Calculated properties

optB88-vdW//rev-vdW-DF2 predicts that adsorbed AlH(CH$_{3}$)$_{2}$ splitting into adsorbed AlH(CH$_{3}$) and adsorbed CH$_{3}$ on the Al-terminated (100) facet of RuAl, precovered with 11.2 CO nm⁻² (A = 1.07 nm²) (remark: this method puts whole depositions too far uphill; an adsorbed state may be short-lived; the layer rearranges into a higher form than its reference, and a lower one may exist) has an energy of reaction with all species adsorbed separately of 0.93 eV.
r2SCAN+rVV10 predicts that the band of the scissor of CH2 bonded to C and N (mixed with the antisymmetric deformation of CH3 bonded to C; 5 modes per cell) at the reacting site after the step O-H* + Hf(NEt2)4 → O-Hf(NEt2)3* + HNEt2 on α-cristobalite SiO2(101) with 4.9 single silanols per nm² (1.6 nm² cell) (remark: such values missed their lab check in r2SCAN+rVV10; the product may have lower forms) has an intensity-weighted band centre (harmonic) of 1490 cm⁻¹ and a harmonic freq. (deuterated, H → D) of 1095 cm⁻¹.
harmonic transition-state theory on rev-vdW-DF2 predicts that CH$_{2}$CH(O)CCH* + O* -> CHCCH(CH)O* + OH* on Rh (100) (remark: this method missed its lab check on barriers) has a log10 of the forward reaction rate per site in s⁻¹ at unit coverages and 200 °C of 2.8, a log10 of the forward reaction rate per site in s⁻¹ at unit coverages and 300 °C of 4.5, a log10 of the forward reaction rate per site in s⁻¹ at unit coverages and 400 °C of 5.7 and a log10 of the reverse reaction rate per site in s⁻¹ at unit coverages and 300 °C of 4.2.
DFT (PBEsol) gives Au-site Ta impurity at the 60° dislocation (b = 1/2⟨110⟩) in gold (Au) (space group Fm-3m) (slip vector 1/2⟨110⟩ on (111), line sense along ⟨110⟩, one defect per 8.7 Å of dislocation length) a nearest-neighbor distance of Ta at the dislocation core of 2.76 Å, a q_Löwdin(Ta) at the dislocation core of -0.15 e, a core-centre distance of the minimum-energy site of 1.3 Å and a Voronoi excess volume of its most favourable core site before segregation of -0.9 %.